First-principles data

r2SCAN+D3(BJ)-ATM run on InGa7Se6S2 in P3m1, +2% uniaxial strain along [11-20] finished: calculated energy band gap = 1.21 eV
r2SCAN run on smithsonite (zinc carbonate) finished: formation energy per atom = -1.60 eV atom⁻¹; vs lab value: formation enthalpy -812.78 kJ/mol (298.15 K)
mBEEF run on YPd3P in I4mm finished: formation energy per atom = -0.96 eV atom⁻¹
r2SCAN run on GaAl2Bi3 in Imm2, on the lattice of GaAl2Sb3 finished: calculated energy band gap = 0.16 eV
HSE06 run on rock-salt magnesium selenide, ε_biax = +4.5% in the (110) plane, all other strains zero finished: calculated smallest direct gap = 2.749 eV; vs lab value: unstrained MgSe (zincblende, F-43m): band gap 4.0 eV
WC run on Ga2BP3 in I-4m2, fixed Al2BP3 cell finished: calculated energy band gap = 0.68 eV
PBEsol run on CaZn2Cu4 in I4/mmm finished: bulk elastic modulus = 99 GPa
PET-OMat-S+D3(BJ) (machine-learned potential) run on ordered BeCd0.5Hg0.5Te2 in I-4 finished: cell volume per atom = 27.4 Å^3/atom